DFT results

compound, space group, case, functional, energy of cleavage [J m-2]
HfTa2Te6, C2/m, "2D slab, 2-layer", r²SCAN+D3(BJ), 0.45